Calculated properties

Formula, Space group, Theory, Incompressibility [GPa]
Al2Ga4P5Sb, "P3m1, No. 156", DFT-PBEsol, 76
Ag3Pt, "C2/m, No. 12", DFT-PBEsol, 154
ordered Ge0.75Sn0.25S0.5Se0.5, "Cmmm, No. 65", DFT-PBEsol, 66
Cu3AgPd2, "P4/mmm, No. 123", PET-OMat-S (machine-learned potential), 135